Simulation summary

compound	space group	system	method	remark	result
AgAu2CsSe2	C2/m, No. 12	-	hybrid DFT (HSE06)	-	theoretical lowest direct bandgap 2.954 eV; direction-averaged hole mass mh (harmonic mean) 0.551 m0
ordered Ag2Sn0.5Si0.5STe2	Cm, No. 8	under uniaxial strain of +1.2% in the [010] direction	SevenNet-l3i5 (machine-learned potential)	doubtful: it relaxed to a cell whose proportions differ from the given one's by over 8%	ΔE vs. the undeformed cell 0.224 meV per atom; uniaxial stress σ (positive in tension) 0.208 GPa
MgH12TeO9	R3	-	DFT (r2SCAN)	-	second-order elastic constant C33 41.44 GPa; second-order elastic constant C44 10.07 GPa; Poisson's ratio (Voigt–Reuss–Hill average) 0.331; polycrystalline longitudinal sound velocity 4.715 km s⁻¹; aggregate shear-wave velocity VS 2.371 km s⁻¹; Debye temperature ΘD from the average sound velocity 383.1 K
WMoCo8Al2	P3m1	-	DFT-PBEsol	-	density ρ 9.696 g/cm³; mean nearest-neighbor separation 2.401 Å; unit cell dimension a 4.618 Å; unit-cell parameter c 7.467 Å; ⟨dNN⟩ (W site, 16-fold coordination) 2.736 Å
CsAuC2	P42/mmc	-	DFT (r2SCAN)	doubtful	theoretical band gap 2.11 eV
ordered Cs2CaCl2I0.5Br1.5	Amm2, No. 38	under uniaxial strain of -0.5% in the [010] direction	hybrid DFT (HSE06)	-	unit cell dimension a 7.733 Å; unit-cell parameter b 7.681 Å; unit-cell parameter c 18.58 Å; density ρ 3.371 g/cm³; mean nearest-neighbor separation 3.079 Å; shortest center-to-vertex distance in the Cl coordination polyhedron 2.721 Å
Cr3Ge2Nb3	R32, No. 155	-	PET-OMat-S (machine-learned potential)	-	Hill shear modulus 76.81 GPa; Young's modulus E in the Hill approximation 202.4 GPa; second-order elastic constant C11 287.2 GPa; second-order elastic constant C12 142.3 GPa; second-order elastic constant C13 130.4 GPa; second-order elastic constant C33 286.3 GPa
ordered Ba1.5Ca0.5HfS4	P-3m1, No. 164	-	hybrid DFT (HSE06)	-	density ρ 4.261 g/cm³; mean nearest-neighbor separation 2.531 Å; unit cell dimension a 7.274 Å; unit-cell parameter c 9.061 Å; d_avg (S site to first-shell neighbours) 2.347 Å
CsLaO6Ta2	Fm-3m, No. 225	-	DFT (r2SCAN)	-	near-Fermi-level density of states (DOS, window half-width ≈ 0.2 eV) 0.299 states/eV per atom
Zn5Mn2Sb	I4mm	-	hybrid DFT (HSE06)	not the ground state	theoretical band gap 0.00 eV
ordered In0.25Al0.75Sb0.25As0.75	P3m1, No. 156	-	hybrid DFT (HSE06)	doubtful: it includes the strain energy of another functional's geometry	ΔHf -0.45 eV atom⁻¹
Ni2RhW	I4/mmm, No. 139	-	PET-OMat-S (machine-learned potential)	-	lowest ω_opt(Γ) (< 0 if imaginary) 135.0 cm-1
BFS	Amm2, No. 38	-	HSE06+D3	-	theoretical band gap 3.79 eV
Ga3Pu	Pm-3m, No. 221	-	PET-OMat-S (machine-learned potential)	-	Debye temperature ΘD from the average sound velocity 250.0 K
AuIn2Pd11Sc2	I4/mmm, No. 139	-	DFT-PBEsol	-	V/N 15.6 A^3/atom
ordered Hf0.5Zr0.5O2	P-4m2, No. 115	biaxially strained by -1.2% in the (001) plane	DFT (r2SCAN)	doubtful	direction-averaged hole mass mh (harmonic mean) 1.238 m0
ScHfTaO6	P-31c	-	DFT (r2SCAN)	-	V/N 12.1 A^3/atom
Bi2NPZn6	Fm-3m, No. 225	-	hybrid DFT (HSE06)	-	theoretical band gap 0.00 eV
Cd2Hg2S3Se3Zn2	P1, No. 1	P1 ordering, 56% unlike pairs	hybrid DFT (HSE06)	-	theoretical band gap 1.37 eV
Mg2ZnHgSe4	Cm	-1% uniaxial strain along [100]	DFT (r2SCAN)	-	V/N 26.0 A^3/atom
ordered In0.8Al0.2P0.8Sb0.2	Imm2, No. 44	pressure: 2 GPa	hybrid DFT (HSE06)	-	theoretical lowest direct bandgap 1.175 eV; median energy of optical excitations 4.759 eV
BaMnO8Sb2	C2/m, No. 12	parallel magnetic moments	DFT-PBEsol	-	maximum local spin moment 2.666 μB
Sr2CrTaO6	Fm-3m	spins alternating (001) planes	DFT-PBEsol	-	theoretical band gap 0.70 eV
AsAuCuK4P	Cm, No. 8	pressure: 1 GPa	HSE12	-	theoretical lowest direct bandgap 2.048 eV
Hf3ScP4	P3m1	-	BEEF-vdW	-	ΔHf -1.32 eV atom⁻¹
CoAg2Cu	P4/mmm	on the lattice of CoPt2Cu	SevenNet-0 (machine-learned potential)	-	Hill shear modulus 33.51 GPa; Young's modulus E in the Hill approximation 92.80 GPa; second-order elastic constant C11 200.9 GPa; second-order elastic constant C12 90.21 GPa; second-order elastic constant C13 120.7 GPa; second-order elastic constant C33 147.3 GPa
Ag2CdSSiTe3	Cm, No. 8	Cm ordering, 50% unlike pairs	PET-MAD-S 1.6 (machine-learned potential)	-	Hill shear modulus 13.06 GPa; Young's modulus E in the Hill approximation 35.57 GPa; maximum phonon frequency at Γ (simulation cell) 484.9 cm-1; E − E(Cm order, 67% unlike pairs) 2.083 meV per atom; Poisson's ratio (Voigt–Reuss–Hill average) 0.362; polycrystalline longitudinal sound velocity 3.312 km s⁻¹
ordered In0.25Sc0.75N	Imm2, No. 44	-	GAM	-	direction-averaged hole mass mh (harmonic mean) 0.458 m0
BiBr6CsSn	P-31m, No. 162	-	PET-OMAD-S+D3(BJ) (machine-learned potential)	-	ΔHf -1.19 eV atom⁻¹
MnTiCl6	R-3	-	optB86b-vdW+SOC	-	net magnetization 0.62 μ_B/atom
Cs2Li2Se4Zr	C222, No. 21	-	GAM	-	ΔHf -1.09 eV atom⁻¹
FeNb2O9Sr3	P-3m1, No. 164	-	DFT (r2SCAN)	-	density ρ 5.591 g/cm³; mean nearest-neighbor separation 2.140 Å; unit cell dimension a 5.659 Å; unit-cell parameter c 6.945 Å; ⟨dNN⟩ (Sr site, 12-fold coordination) 2.832 Å